Computed values

| Crystal | Symmetry | System | Functional | Remark | Result |
|---|---|---|---|---|---|
| trigonal CrTiHfN3 | #156 | - | GGA-PBEsol | not the ground state | a 3.065 Å; unit cell dimension c 7.152 Å; crystal density 9.143 g/cm³; average nearest-neighbor distance 2.108 Å; minimum interatomic distance 2.046 Å |
| tetragonal ZnAl2Se4 | #121 | (101) surface, 14.6 Å film | sX-LDA | - | EA 4.12 eV |
| LiScSi2O6 pyroxene | #15 | (001) surface, 10.1 Å film | HSE06 hybrid DFT | - | average nearest-neighbor distance 1.668 Å; vertical distance between the film's topmost and bottommost nuclei 9.404 Å; minimum interatomic distance 1.560 Å |
| tetragonal Mg9AgIn2 | #123 | Sn-for-In substitution (SnIn), 1 in 8 | r2SCAN meta-GGA | - | a 4.391 Å; unit cell dimension c 13.34 Å; average nearest-neighbor distance at the 12-coordinate dopant site 3.148 Å; relative change in mean atomic volume 0.017 % |
| tetragonal Cu2CrS4 | #121 | sheet, 1 layer | PBEsol+DMFT | - | theoretical Eg 0.30 eV |
| ZrAg4 | - | (001) film, about 14 Å thick ({110} on the underlying cubic axes), with Cu for the outermost Ag | HSE06 hybrid DFT | doubtful | workfunction 3.64 eV |
| CsScCdCl6 | P312 | - | DFT-LDA | doubtful: it includes the strain energy of another functional's geometry | ΔEf -1.98 eV/atom |
| cubic Ni3Ga7 | #229 | Fe-for-Ni substitution (FeNi), 1 in 12 | GGA-PBEsol | - | substitutional energy 1.14 eV |
| tetragonal Mn2Fe5Ni7 | #123 | - | GGA-PBEsol | - | stiffness matrix element C13 155.6 GPa; stiffness matrix element C33 353.2 GPa; stiffness matrix element C44 152.9 GPa; highest spin magnetic moment among all atomic sites 2.554 μ_B; polycrystalline Poisson's ratio ν (Hill average) 0.271 |
| orthorhombic CuMoO4 | #63 | neutral O interstitial (O_i), 36-atom cell | HISS | - | theoretical electronic gap between occupied and empty levels 4.306 eV; net spin magnetisation per cell 6 μ_B; highest spin magnetic moment among all atomic sites 0.819 μ_B |
| monoclinic Sn3Ge4 | #8 | neutral vacant Ge site (VGe) (site 3 of 8), 42-atom cell | r2SCAN meta-GGA | - | average outward relaxation of the first-neighbor shell around the defect -0.381 Å; max. displacement of host atoms 0.696 Å |
| orthorhombic Na2FeBr4 | #65 | Cl-for-Br substitution (ClBr) (4-fold site), 1 in 16 | DFT-LDA | - | net spin magnetisation per cell 16 μ_B; highest spin magnetic moment among all atomic sites 3.550 μ_B |
| tetragonal Co6LiZnGa4 | #139 | - | DFT-LDA | - | atomic volume 11.0 Å³/atom |
| TiCo6Al5 | Cmmm | neutral Al vacancy (site 2 of 3), 36-atom cell, from the pure elements | MACE-MPA-0 (machine-learned potential) | - | formation energy E_f 3.27 eV |
| monoclinic Cu2ZnIn2S5 | #8 | - | GGA-PBEsol | - | atomic volume 20.5 Å³/atom |
| TaFe4Al3 | P4/mmm | (110) surface, 6.2 Å film | PBEsol+DMFT | - | maximum PM-phase persistent d-shell moment 1.703 μ_B; largest instantaneous d-shell magnetic moment 2.248 μ_B; m*/m_band 2.984 |